Relaxed structures from a DFT study of Si on Al's site at the perfect basal screw dislocation in AlN (P63mc)

They can include metastable forms and reference structures, such as a clean host or a free molecule. Learned potentials proposed many of the starting structures, and made any amorphous part.

The defect in the dipole's cell (Al287N288Si, charge +1), relaxed in r2SCAN:
576
Lattice="16.2484 -14.9327 1.5532 16.1962 14.9327 -1.5536 0 0 12.4276" pbc="T T T"
N 22.73 7.17 -0.662
Al 10.136 7.756 -0.595
Al 20.935 7.77 -0.484
N 20.94 9.666 -0.461
N 20.93 4.712 -0.378
Al 11.945 5.282 -0.383
N 11.932 7.179 -0.435
N 17.331 7.181 -0.369
Al 15.536 7.767 -0.36
N 15.538 9.663 -0.361
Al 11.937 10.241 -0.448
Al 17.332 10.254 -0.359
N 15.541 4.69 -0.279
Al 17.33 5.287 -0.293
N 17.327 12.15 -0.29
Al 15.536 12.736 -0.265
N 11.927 2.193 -0.161
Al 20.885 2.826 -0.231
N 17.318 2.198 -0.118
Al 15.527 2.792 -0.13
N 15.558 -0.296 0.123
Al 17.34 0.3 0.101
N 20.943 -0.297 0.189
Al 11.957 0.291 0.16
Al 22.647 0.392 0.158
N 3.773 2.202 0.181
Al 29.07 2.797 0.157
N 17.351 -2.782 0.297
Al 15.556 -2.194 0.269
N 25.398 2.179 0.281
N 11.962 -2.798 0.359
Al 20.959 -2.201 0.403
N 10.198 -0.306 0.352
Al 10.176 -2.192 0.502
Al 7.442 2.792 0.519
N 10.161 -5.273 0.621
Al 22.762 -4.665 0.647
N 22.763 -2.744 0.643
N 7.439 4.69 0.585
Al 25.448 5.27 0.593
N 26.391 -5.276 0.936
Al 6.537 -4.671 0.927
N 9.216 7.176 0.945
Al 23.645 7.765 0.866
N 6.524 -2.773 0.958
Al 23.666 2.792 1.024
N 23.663 4.678 0.962
Al 9.225 5.273 0.957
Al 26.399 -2.209 1.075
N 20.027 7.186 1.088
Al 12.84 7.764 1.125
N 12.841 9.661 1.113
Al 20.03 10.254 1.11
N 28.182 -2.787 1.2
Al 4.734 -2.198 1.169
N 9.178 2.191 1.237
N 12.849 4.689 1.197
Al 20.023 5.297 1.179
N 14.634 7.179 1.194
Al 18.23 7.772 1.176
N 18.234 9.666 1.186
Al 14.638 10.246 1.193
N 26.404 -0.262 1.306
Al 6.481 0.327 1.302
N 18.235 4.696 1.268
Al 14.64 5.281 1.258
N 14.635 12.143 1.273
Al 18.23 12.739 1.271
N 4.719 -0.301 1.37
N 31.777 -0.297 1.431
Al 28.212 0.3 1.404
N 14.627 2.196 1.44
N 20 2.199 1.367
Al 12.839 2.793 1.378
Al 18.214 2.798 1.411
Al 1.122 0.3 1.456
N 14.653 -12.741 1.66
Al 18.242 -12.134 1.694
N 12.873 -0.301 1.73
N 18.256 -0.296 1.68
Al 14.65 0.295 1.657
Al 20.033 0.311 1.701
N 28.163 2.189 1.697
N 18.255 -10.235 1.838
Al 14.665 -9.651 1.846
N 14.658 -2.789 1.838
Al 18.252 -2.196 1.843
Al 4.681 2.809 1.778
Al 26.391 2.777 1.828
N 12.87 -10.247 1.905
Al 20.047 -9.639 1.929
N 14.655 -7.757 1.914
Al 18.252 -7.162 1.933
N 18.257 -5.266 1.925
Al 14.657 -4.684 1.917
N 20.047 -2.783 1.95
Al 12.865 -2.197 1.884
Al 9.222 0.276 1.898
N 6.436 2.18 1.938
N 20.048 -7.743 2.02
Al 12.861 -7.169 1.983
N 12.863 -5.278 1.999
Al 20.051 -4.682 2.005
N 9.238 -2.778 2.1
N 26.371 4.652 2.102
Al 6.504 5.271 2.128
N 9.243 -7.768 2.165
Al 23.668 -7.174 2.242
N 23.678 -5.268 2.218
Al 9.248 -4.676 2.19
Al 23.713 -2.214 2.221
N 23.901 -0.309 2.155
N 22.731 7.164 2.446
N 7.455 -5.268 2.455
Al 25.477 -4.713 2.478
Al 7.455 -2.186 2.499
Al 22.73 5.268 2.527
Al 10.135 7.755 2.518
N 25.479 -2.82 2.568
N 10.157 4.687 2.557
Al 20.936 7.769 2.624
N 20.942 9.664 2.646
N 3.824 -2.784 2.723
N 7.501 -0.292 2.709
N 22.663 2.148 2.711
N 20.938 4.697 2.73
Al 11.945 5.281 2.724
N 11.932 7.179 2.672
N 17.331 7.18 2.738
Al 15.536 7.766 2.747
N 15.538 9.662 2.746
Al 11.938 10.235 2.662
Al 17.333 10.253 2.749
Al 29.096 -2.205 2.781
Si 25.482 0.268 2.776
Al 10.152 2.799 2.779
N 15.541 4.689 2.827
Al 17.33 5.285 2.814
N 17.327 12.149 2.817
Al 15.536 12.735 2.843
N 29.099 -0.307 2.935
N 11.928 2.193 2.946
Al 20.905 2.801 2.878
N 2.025 -0.295 2.985
Al 3.808 0.311 2.973
Al 30.884 0.293 3.006
N 17.318 2.196 2.987
Al 15.528 2.791 2.976
N 17.341 -12.735 3.223
Al 15.556 -12.142 3.232
N 15.559 -0.297 3.228
Al 17.342 0.298 3.205
N 20.971 -0.312 3.294
Al 11.957 0.291 3.267
N 25.419 2.055 3.34
N 3.773 2.202 3.289
Al 29.067 2.791 3.271
N 15.561 -10.246 3.384
Al 17.354 -9.647 3.4
N 17.351 -2.784 3.402
Al 15.556 -2.195 3.376
Al 22.727 0.309 3.435
N 20.955 -10.225 3.482
Al 11.967 -9.657 3.487
N 11.95 -7.764 3.544
N 17.35 -7.752 3.477
Al 15.556 -7.165 3.468
N 15.558 -5.272 3.471
Al 17.352 -4.681 3.469
N 11.962 -2.798 3.465
Al 20.96 -2.212 3.504
N 10.199 -0.306 3.459
Al 20.957 -7.167 3.593
N 20.965 -5.266 3.575
Al 11.959 -4.688 3.559
Al 10.176 -2.191 3.609
Al 7.442 2.792 3.627
Al 10.158 -7.166 3.7
N 10.162 -5.272 3.728
N 22.754 -2.782 3.735
N 7.439 4.689 3.692
Al 25.451 5.276 3.697
N 22.752 -7.759 3.771
Al 22.759 -4.685 3.751
Al 6.537 -4.67 4.033
Al 23.644 7.767 3.972
N 26.39 -5.277 4.052
N 6.524 -2.773 4.064
Al 23.638 2.77 4.144
N 23.675 4.654 4.066
Al 9.225 5.271 4.065
N 9.216 7.172 4.054
Al 26.391 -2.243 4.15
N 26.366 -0.317 4.222
N 20.026 7.182 4.193
Al 12.84 7.762 4.233
N 12.843 9.658 4.221
Al 20.03 10.253 4.217
N 28.182 -2.795 4.306
Al 4.734 -2.197 4.276
N 9.178 2.19 4.344
N 12.849 4.689 4.304
Al 20.023 5.291 4.282
N 14.635 7.177 4.301
Al 18.231 7.77 4.282
N 18.234 9.665 4.293
Al 14.638 10.246 4.301
Al 6.481 0.327 4.409
N 18.234 4.693 4.373
Al 14.64 5.28 4.365
N 14.633 12.143 4.379
Al 18.23 12.738 4.378
N 4.72 -0.301 4.478
N 31.779 -0.3 4.54
Al 28.18 0.279 4.484
N 14.627 2.195 4.547
N 19.998 2.19 4.472
Al 12.839 2.793 4.485
Al 18.214 2.795 4.515
Al 1.123 0.299 4.565
N 14.652 -12.742 4.769
Al 18.242 -12.135 4.802
N 12.873 -0.301 4.836
N 18.253 -0.299 4.783
Al 14.651 0.295 4.763
Al 20.033 0.3 4.797
N 28.141 2.17 4.802
N 18.254 -10.236 4.946
N 14.658 -2.789 4.945
Al 18.252 -2.199 4.948
Al 4.682 2.809 4.885
N 12.871 -10.253 5.014
Al 14.665 -9.653 4.953
Al 20.046 -9.64 5.037
N 14.654 -7.759 5.02
Al 18.251 -7.163 5.04
N 18.255 -5.268 5.032
Al 14.657 -4.684 5.024
Al 12.866 -2.197 4.99
Al 9.222 0.276 5.005
N 6.436 2.179 5.046
Al 26.381 2.776 4.97
N 20.047 -7.746 5.129
Al 12.86 -7.17 5.089
N 12.863 -5.279 5.104
Al 20.05 -4.685 5.111
N 20.046 -2.787 5.055
N 23.717 -0.307 5.123
N 9.238 -2.777 5.207
N 26.375 4.656 5.193
Al 6.504 5.272 5.236
N 9.241 -7.767 5.269
N 23.679 -5.268 5.327
Al 9.249 -4.675 5.297
Al 23.674 -2.202 5.304
Al 23.67 -7.174 5.351
N 22.731 7.161 5.547
N 7.456 -5.267 5.561
Al 25.472 -4.691 5.589
Al 7.456 -2.185 5.606
Al 22.728 5.265 5.634
Al 10.133 7.76 5.623
N 25.465 -2.779 5.675
N 10.157 4.686 5.664
Al 20.936 7.766 5.728
N 3.824 -2.784 5.83
N 7.502 -0.292 5.816
N 22.649 2.165 5.82
N 20.933 4.699 5.835
Al 11.944 5.282 5.831
N 11.931 7.18 5.779
N 17.331 7.179 5.844
N 20.942 9.663 5.752
Al 11.937 10.236 5.769
Al 29.091 -2.209 5.888
Al 25.411 0.262 5.887
Al 10.152 2.799 5.886
N 15.54 4.689 5.934
Al 17.33 5.285 5.919
Al 15.536 7.766 5.854
N 15.537 9.662 5.853
Al 17.332 10.253 5.855
N 17.326 12.149 5.923
Al 15.534 12.735 5.949
N 29.077 -0.31 6.025
Al 20.893 2.804 5.985
N 2.025 -0.296 6.092
Al 3.808 0.311 6.08
Al 30.87 0.289 6.106
N 11.928 2.193 6.053
N 17.317 2.196 6.093
Al 15.528 2.791 6.083
N 17.341 -12.736 6.331
Al 15.556 -12.143 6.341
N 15.558 -0.297 6.334
Al 17.341 0.298 6.309
N 20.937 -0.309 6.409
Al 11.957 0.291 6.374
N 3.773 2.202 6.396
Al 29.059 2.787 6.379
N 15.561 -10.247 6.492
Al 17.354 -9.648 6.507
N 17.35 -2.784 6.509
Al 15.556 -2.195 6.482
Al 22.688 0.317 6.506
N 25.391 2.174 6.493
N 20.955 -10.225 6.59
Al 11.969 -9.654 6.591
N 11.95 -7.762 6.65
N 17.35 -7.753 6.584
Al 15.555 -7.166 6.575
N 15.558 -5.272 6.578
Al 17.351 -4.681 6.576
N 11.962 -2.798 6.572
Al 20.95 -2.209 6.613
N 10.199 -0.306 6.566
Al 20.957 -7.167 6.7
N 20.963 -5.267 6.682
Al 11.959 -4.688 6.665
Al 10.176 -2.191 6.716
Al 7.442 2.792 6.734
Al 10.158 -7.166 6.808
N 10.162 -5.272 6.834
N 22.744 -2.781 6.838
N 7.439 4.69 6.8
Al 25.447 5.27 6.803
N 22.752 -7.759 6.879
Al 22.755 -4.682 6.856
Al 6.537 -4.67 7.14
Al 23.645 7.764 7.077
N 26.386 -5.27 7.157
N 6.524 -2.773 7.171
Al 23.657 2.791 7.234
N 23.663 4.678 7.175
Al 9.226 5.273 7.171
N 9.216 7.175 7.161
Al 26.402 -2.207 7.275
N 20.026 7.184 7.299
Al 12.84 7.763 7.34
N 12.842 9.657 7.328
Al 20.029 10.253 7.323
N 28.186 -2.801 7.414
Al 4.734 -2.197 7.383
N 26.418 -0.315 7.404
N 12.849 4.689 7.411
Al 20.021 5.293 7.389
N 14.634 7.177 7.408
Al 18.23 7.771 7.388
N 18.234 9.665 7.399
Al 14.637 10.247 7.407
Al 6.481 0.327 7.516
N 9.178 2.19 7.451
N 18.232 4.695 7.48
Al 14.64 5.281 7.472
N 14.634 12.143 7.486
Al 18.229 12.739 7.485
N 4.72 -0.301 7.585
N 31.773 -0.298 7.642
Al 28.18 0.283 7.601
N 19.993 2.197 7.582
Al 12.838 2.794 7.592
Al 18.21 2.798 7.623
Al 1.118 0.299 7.669
N 14.626 2.196 7.653
N 14.645 -12.744 7.873
Al 18.242 -12.135 7.909
N 12.872 -0.302 7.943
N 18.243 -0.298 7.893
Al 14.65 0.295 7.87
Al 20.017 0.307 7.905
N 28.143 2.183 7.914
Al 4.682 2.809 7.992
N 12.868 -10.254 8.117
N 18.255 -10.236 8.053
Al 14.663 -9.653 8.06
Al 20.047 -9.639 8.144
N 14.654 -7.759 8.127
Al 18.251 -7.163 8.147
N 18.255 -5.267 8.139
Al 14.657 -4.683 8.131
N 14.658 -2.789 8.052
Al 12.866 -2.197 8.098
Al 18.248 -2.197 8.056
Al 9.222 0.276 8.112
Al 26.374 2.794 8.073
N 20.047 -7.745 8.237
Al 12.861 -7.168 8.196
N 12.863 -5.277 8.211
Al 20.049 -4.683 8.219
N 20.042 -2.785 8.166
N 23.73 -0.302 8.187
N 6.436 2.179 8.153
N 9.238 -2.778 8.314
N 26.376 4.675 8.307
Al 6.505 5.274 8.343
N 9.242 -7.768 8.373
N 23.678 -5.263 8.433
Al 9.248 -4.676 8.403
Al 23.678 -2.199 8.399
Al 23.67 -7.169 8.458
N 7.456 -5.269 8.667
Al 25.472 -4.683 8.695
Al 7.456 -2.186 8.713
Al 22.726 5.276 8.74
N 22.729 7.17 8.656
Al 10.133 7.763 8.73
N 25.464 -2.777 8.789
N 10.157 4.686 8.771
Al 20.934 7.77 8.835
N 3.823 -2.784 8.936
N 7.502 -0.292 8.922
N 22.653 2.174 8.921
N 20.932 4.705 8.943
Al 11.944 5.283 8.938
N 11.93 7.181 8.887
N 20.94 9.666 8.859
Al 11.938 10.239 8.874
Al 29.092 -2.204 8.994
Al 25.447 0.267 8.982
Al 10.152 2.799 8.993
N 15.54 4.69 9.041
Al 17.329 5.287 9.026
N 17.33 7.181 8.951
Al 15.535 7.767 8.96
N 15.537 9.663 8.96
Al 17.332 10.254 8.962
N 17.326 12.15 9.031
N 29.089 -0.305 9.141
Al 20.896 2.811 9.09
Al 15.535 12.736 9.055
N 2.023 -0.295 9.198
Al 3.806 0.311 9.186
Al 30.873 0.293 9.214
N 11.928 2.192 9.16
N 17.315 2.197 9.201
Al 15.526 2.792 9.19
N 17.339 -12.735 9.436
Al 15.553 -12.143 9.445
N 15.554 -0.297 9.443
Al 17.335 0.3 9.418
N 20.941 -0.301 9.511
Al 11.958 0.29 9.481
N 3.772 2.202 9.502
Al 29.062 2.792 9.482
N 15.56 -10.246 9.597
Al 17.353 -9.647 9.613
N 17.35 -2.783 9.618
Al 15.555 -2.195 9.59
Al 22.692 0.331 9.56
N 25.398 2.179 9.612
N 20.956 -10.224 9.697
Al 11.968 -9.651 9.699
N 17.35 -7.752 9.692
Al 15.555 -7.165 9.682
N 15.558 -5.271 9.685
Al 17.351 -4.68 9.684
N 11.962 -2.798 9.679
Al 20.953 -2.203 9.718
N 10.199 -0.306 9.673
N 11.953 -7.758 9.756
Al 20.958 -7.163 9.807
N 20.965 -5.262 9.79
Al 11.959 -4.688 9.772
Al 10.176 -2.191 9.823
Al 7.442 2.792 9.84
Al 10.158 -7.167 9.913
N 10.162 -5.273 9.94
N 22.748 -2.768 9.946
N 7.439 4.689 9.906
Al 25.449 5.278 9.911
N 22.753 -7.755 9.987
Al 22.757 -4.673 9.962
Al 6.537 -4.671 10.247
Al 23.644 7.767 10.185
N 26.386 -5.266 10.264
N 6.524 -2.773 10.278
Al 23.668 2.802 10.326
N 23.664 4.686 10.28
Al 9.224 5.273 10.277
N 9.214 7.175 10.266
Al 26.404 -2.198 10.385
N 20.025 7.188 10.407
Al 12.84 7.765 10.447
N 12.843 9.661 10.435
Al 20.029 10.254 10.431
N 28.186 -2.798 10.521
Al 4.733 -2.198 10.489
N 26.421 -0.307 10.547
N 12.849 4.689 10.518
Al 20.02 5.298 10.495
N 14.635 7.178 10.515
Al 18.23 7.773 10.496
N 18.233 9.667 10.507
Al 14.638 10.248 10.514
Al 6.48 0.327 10.623
N 9.178 2.19 10.558
N 18.232 4.697 10.587
Al 14.64 5.281 10.579
N 14.633 12.146 10.594
Al 18.229 12.739 10.592
N 4.719 -0.301 10.691
Al 28.185 0.291 10.71
N 19.992 2.202 10.688
Al 12.838 2.793 10.699
Al 18.208 2.801 10.729
N 31.774 -0.298 10.752
Al 1.119 0.3 10.777
N 14.627 2.196 10.762
N 14.648 -12.741 10.98
Al 18.241 -12.134 11.014
N 18.244 -0.297 10.999
Al 14.65 0.295 10.978
Al 20.012 0.314 11.004
N 28.15 2.189 11.022
N 12.872 -0.301 11.051
Al 4.682 2.809 11.098
N 12.87 -10.249 11.225
N 18.255 -10.235 11.159
Al 14.664 -9.652 11.166
N 14.655 -7.757 11.234
N 18.257 -5.265 11.246
Al 14.657 -4.683 11.238
N 14.658 -2.788 11.16
Al 12.865 -2.197 11.205
Al 18.25 -2.197 11.164
Al 9.222 0.276 11.219
Al 26.379 2.798 11.171
Al 20.047 -9.638 11.25
N 20.048 -7.743 11.343
Al 12.861 -7.167 11.303
Al 18.252 -7.161 11.254
N 12.864 -5.276 11.318
Al 20.051 -4.679 11.326
N 20.048 -2.779 11.275
N 23.732 -0.291 11.3
N 6.436 2.179 11.259
N 9.238 -2.778 11.421
N 26.377 4.678 11.417
Al 6.504 5.273 11.448
N 9.242 -7.761 11.482
N 23.679 -5.252 11.542
Al 9.248 -4.677 11.51
Al 23.68 -2.189 11.512
Al 23.669 -7.164 11.566
N 7.455 -5.266 11.775
Al 25.475 -4.679 11.803
Al 7.455 -2.186 11.82
Al 22.727 5.275 11.847
N 25.468 -2.763 11.904
N 10.157 4.687 11.877
N 3.823 -2.783 12.043
N 7.501 -0.292 12.029
N 22.649 2.203 12.022
Al 29.092 -2.202 12.098
Al 25.436 0.292 12.088
Al 10.152 2.799 12.1
N 2.024 -0.295 12.305
N 29.081 -0.303 12.257
Al 3.807 0.311 12.293
Al 30.875 0.293 12.323
N 17.341 -12.735 12.543
Al 15.556 -12.142 12.551
N 15.561 -10.245 12.705
Al 17.354 -9.647 12.72
N 20.955 -10.225 12.803
Al 11.969 -9.648 12.806
N 17.35 -7.751 12.798
Al 15.556 -7.165 12.788
N 15.558 -5.271 12.792
Al 17.352 -4.679 12.791
N 11.953 -7.757 12.863
Al 20.96 -7.161 12.914
N 20.97 -5.257 12.896
Al 11.959 -4.689 12.88
Al 10.158 -7.168 13.022
N 22.752 -7.758 13.09
